Calculated properties

PtPdFe (No. 123) / r2SCAN meta-GGA / energy of formation -0.26 eV/atom
SrIn2As2 (P63/mmc) / r²SCAN+rVV10 / energy of formation -0.80 eV/atom
Y2SnSe5 (I4/mmm) / r²SCAN+rVV10 / energy of formation -1.41 eV/atom
CuNb$_{9}$ (No. 166) / DFT (PBEsol) / energy of formation 0.07 eV/atom
Bi$_{2}$Ba$_{2}$O$_{2}$Se$_{3}$ (No. 12) / DFT (PBE) / energy of formation -1.53 eV/atom
MgCa$_{2}$P$_{2}$ (No. 62) / r2SCAN meta-GGA / energy of formation -1.24 eV/atom
Cu2CdSiS4 (Pmn21) / r²SCAN+rVV10 / energy of formation -0.64 eV/atom
CdS$_{2}$O$_{6}$ (No. 148) / r²SCANh / energy of formation -1.36 eV/atom
Ta2Co2In (P4/mbm) / r2SCAN meta-GGA / energy of formation -0.10 eV/atom
MoPt (Pmma) / r2SCAN meta-GGA / energy of formation -0.35 eV/atom
BiAuK$_{2}$ (No. 63) / r2SCAN meta-GGA / energy of formation -0.53 eV/atom
CdSbAsO$_{6}$ (No. 149) / r²SCAN+rVV10 / energy of formation -1.52 eV/atom